- Li2AmSiO4 (space group I-42m): r²SCAN Si–O nearest-neighbor distance 1.64 angstrom, Li–O nearest-neighbor distance 2.02 angstrom, Am–O nearest-neighbor distance 2.50 angstrom
- LaYAuGa (space group F-43m): r²SCAN La–Au nearest-neighbor distance 3.20 angstrom, La–Ga nearest-neighbor distance 3.20 angstrom, Y–Au nearest-neighbor distance 3.20 angstrom
- RbTlMoBr6 (space group P-31c): r2SCAN+U+rVV10 Mo–Br nearest-neighbor distance 2.61 angstrom, Tl–Br nearest-neighbor distance 2.99 angstrom, Rb–Br nearest-neighbor distance 3.34 angstrom
- Nb6RuAl (space group Pm-3): r²SCAN Nb–Nb nearest-neighbor distance 2.53 angstrom, Nb–Ru nearest-neighbor distance 2.87 angstrom, Nb–Al nearest-neighbor distance 2.89 angstrom
- W2MoTe2S4 (space group P3m1): r2SCAN+rVV10 W–S nearest-neighbor distance 2.43 angstrom, Mo–Te nearest-neighbor distance 2.68 angstrom
- C18H16FNO (space group P2_1): r2SCAN+rVV10 C–H nearest-neighbor distance 1.08 angstrom, C–C nearest-neighbor distance 1.34 angstrom, C–F nearest-neighbor distance 1.35 angstrom, O–N nearest-neighbor distance 1.44 angstrom
- Sr2YbTaO6 (space group P2_1/c): r²SCAN Ta–O nearest-neighbor distance 1.99 angstrom, Yb–O nearest-neighbor distance 2.20 angstrom, Sr–O nearest-neighbor distance 2.52 angstrom
- Cs2MnAuCl6 (space group I4/mmm): r2SCAN+U+rVV10 Mn–Cl nearest-neighbor distance 2.37 angstrom, Au–Cl nearest-neighbor distance 2.46 angstrom, Cs–Cl nearest-neighbor distance 3.57 angstrom